tetragonal intermetallic HfTiFe4Al2 (space group P4/nmm), 2/2 superlattice; r2SCAN meta-GGA; net moment: 0.24 μB per atom
monoclinic uranium copper nickel phosphide U2CuNiP4 (space group P2_1/m), 2/2 superlattice; HSE06 hybrid DFT; net moment: 0.49 μB per atom